Calculated properties

- monoclinic Ag8Sn3 [C2/m, monoclinic], (113) surface: DFT (r2SCAN) H2O adsorption energy (r2SCAN) -0.23 eV, NH3 adsorption energy (r2SCAN) -0.43 eV, adsorption energy of H2O relative to that of NH3 at the r²SCAN level 0.207 eV
- orthorhombic TiRhAs [Pnma, orthorhombic], (210) surface: DFT (r2SCAN) H2O adsorption energy (r2SCAN) -0.98 eV, NH3 adsorption energy (r2SCAN) -1.29 eV, adsorption energy of H2O relative to that of NH3 at the r²SCAN level 0.31 eV
- cubic Li2AgAl [F-43m, cubic], (110) surface, slab: large: DFT (r2SCAN) H2O adsorption energy (r2SCAN) -0.84 eV, NH3 adsorption energy (r2SCAN) -0.75 eV, adsorption energy of H2O relative to that of NH3 at the r²SCAN level -0.088 eV
- orthorhombic RbAg3Cd2 [Cmcm, orthorhombic], (110) surface: DFT (r2SCAN) H2O adsorption energy (r2SCAN) -0.56 eV, NH3 adsorption energy (r2SCAN) -0.40 eV, adsorption energy of H2O relative to that of NH3 at the r²SCAN level -0.162 eV